{"compound": "HgCd5MgTe7", "space_group": "#1", "system": "neutral Hg-on-Cd antisite (site 2 of 5), 28-atom cell, from the pure elements", "method": "PET-OMat-S (machine-learned potential)", "formation energy [eV]": 0.63}
{"compound": "NbTaN2", "space_group": "#164", "system": "S dopant on a N site, 12.5% S", "method": "DFT-r2SCAN", "lattice constant a [Å]": 2.968, "lattice constant c [Å]": 5.986, "mean distance from the doped site to its 6 nearest neighbours [Å]": 2.372, "change in volume per atom [%]": 5.433}
{"compound": "B2 AlFe", "system": "Hf dopant on a Fe site, 1 in 16", "method": "PET-OMat-S (machine-learned potential)", "substitution energy [eV]": 1.10}
{"compound": "Rh20Cr3V", "space_group": "#42", "method": "GAM", "remark": "doubtful: it includes the strain energy of another functional's geometry", "formation energy [eV per atom]": -0.05}
{"compound": "Sc4C2SSe", "space_group": "P-6m2", "system": "P substituting for C, 1 in 8", "method": "BLYP", "remark": "doubtful: it includes the strain energy of another functional's geometry", "substitution energy [eV]": -0.94}
{"compound": "Cu4PdAg3Hf4", "space_group": "#107", "method": "optB86b-vdW", "density of states within about 0.4 eV of the Fermi level [states/eV per atom]": 0.459}
{"compound": "AlNi2V", "space_group": "#123", "method": "DFT-HSE06", "density of states within about 0.2 eV of the Fermi level [states/eV per atom]": 0.597, "mean Fermi velocity [10⁵ m/s]": 4.579}
{"compound": "Cr3Si-type PtMo3", "method": "DFT-r2SCAN", "Poisson's ratio (Hill average)": 0.356, "longitudinal speed of sound in a polycrystal [km/s]": 5.607, "transverse speed of sound in a polycrystal [km/s]": 2.651, "elastic Debye temperature [K]": 355.9}
{"compound": "CuRh2Mg3", "space_group": "#123", "method": "PET-OMAD-S (machine-learned potential)", "remark": "without LO-TO splitting", "highest zone-center phonon [cm⁻¹]": 334}
{"compound": "Al3SrSi", "space_group": "#107", "system": "Zn dopant on a Si site, 1 in 5", "method": "DFT-r2SCAN", "substitution energy [eV]": -0.41}
{"compound": "AuHf4GeC2", "space_group": "#38", "method": "r2SCAN+D3(BJ)-ATM", "volume [Å³ per atom]": 16.0}
{"compound": "Al5Co6Nb (010)", "space_group": "#65", "system": "18.3 Å film", "method": "DFT-HSE06", "density of states within about 0.2 eV of the Fermi level [states/eV per atom]": 0.308, "spin polarisation near the Fermi level [%]": 9.95, "largest spin moment on one atom [μB]": 1.436}
{"compound": "K2VCl3F", "space_group": "Immm", "system": "(010) surface, 7.3 Å film", "method": "DFT-HSE06", "remark": "not the ground state", "magnetic moment [μB per atom]": 0.43}
{"compound": "CaSr3S4 (110)", "space_group": "#123", "system": "11.8 Å film", "method": "DFT-PBEsol", "ionization energy [eV]": 4.60}
{"compound": "Ag2CdGeTe2S2", "space_group": "C2", "method": "mTASK", "electron effective mass [electron masses]": 0.18}
{"compound": "Cd2Pb4S3Se3 (010)", "space_group": "#12", "system": "6.2 Å film", "method": "r2SCAN+rVV10+SOC", "remark": "doubtful: it includes the strain energy of another functional's geometry", "surface energy [J/m²]": 0.65}
{"compound": "Y2CuS2Te2O14", "space_group": "P-1", "system": "Se substituting for S, 1 in 6", "method": "DFT-HSE06", "calculated gap between filled and empty levels [eV]": 4.114, "net spin moment of the cell [μB]": 3, "largest spin moment on one atom [μB]": 0.775}
{"compound": "In3Ga3As4Sb2", "space_group": "Pmm2", "method": "DFT-HSE06", "calculated widest gap near the Fermi level [eV]": 0.287, "calculated gap between filled and empty levels [eV]": 0.287}
{"compound": "CdAg2P2S6", "space_group": "#15", "system": "isolated sheet, 2 layers", "method": "HLE17", "ionization energy [eV]": 7.70}
{"compound": "Zn2KRbP2", "space_group": "#164", "method": "r2SCAN+rVV10", "volume [Å³ per atom]": 24.7}
{"compound": "BiCo2O6", "space_group": "#162", "method": "DFT-HSE06", "remark": "doubtful: it includes the strain energy of another functional's geometry", "formation energy [eV per atom]": -0.82}
{"compound": "LuLiTe2 (11-20)", "space_group": "#166", "system": "10.5 Å film", "method": "MS-PBEl", "ionization energy [eV]": 4.73}
{"compound": "FeAsSe", "space_group": "P21/c", "system": "(010) surface, 8.7 Å film", "method": "DFT-r2SCAN", "mean distance to the nearest neighbour [Å]": 2.285, "distance between the film's outermost nuclei [Å]": 7.518, "shortest distance between two atoms [Å]": 2.228}
{"compound": "Ga2Fe6B", "space_group": "#189", "method": "DFT (LDA)", "calculated band gap [eV]": 0.00}
{"compound": "RhGeTe", "space_group": "#61", "method": "DFT-r2SCAN", "lattice constant a [Å]": 6.390, "lattice constant b [Å]": 6.427, "lattice constant c [Å]": 11.60, "density [g/cm³]": 8.450, "mean distance to the nearest neighbour [Å]": 2.527, "shortest distance between two atoms [Å]": 2.447}
{"compound": "Cd4S3Te", "space_group": "#6", "system": "neutral S-on-Te antisite, 32-atom cell, from the pure elements", "method": "AM05", "remark": "doubtful: it includes the strain energy of another functional's geometry", "formation energy [eV]": -0.67}
{"compound": "Ag3Au2", "system": "(100)-oriented slab, about 10 Å thick", "method": "HSEsol", "work function [eV]": 4.77}
{"compound": "InGeGaTe3", "space_group": "#156", "system": "Zn dopant on a Ga site, 1 in 4", "method": "r2SCAN-L", "density of states within about 0.4 eV of the Fermi level [states/eV per atom]": 0.360}
{"compound": "CdS", "space_group": "P42/mnm", "system": "(110) surface, 12.5 Å film", "method": "DFT-PBEsol", "surface energy [J/m²]": 1.14}
{"compound": "Mo4C3Si", "space_group": "Pmm2", "system": "Ga substituting for Si, 1 in 4", "method": "MS-PBEl", "remark": "doubtful: it includes the strain energy of another functional's geometry", "substitution energy [eV]": 1.24}
{"compound": "La2Co2BC3", "space_group": "P1", "method": "DFT-r2SCAN", "energy of mixing from LaCoC2 and LaCoB2 in the Cc structure [meV/atom]": -3.454}
{"compound": "Al4In4P3As5", "space_group": "#8", "system": "neutral As-on-Al antisite (next to 1 As and 3 P), 32-atom cell, from the pure elements", "method": "DFT-HSE06", "formation energy [eV]": 2.80}